Calculated properties

Task: estimate the HISS result for La4SnSe3 (I4/mmm).
Answer: compression modulus 67 GPa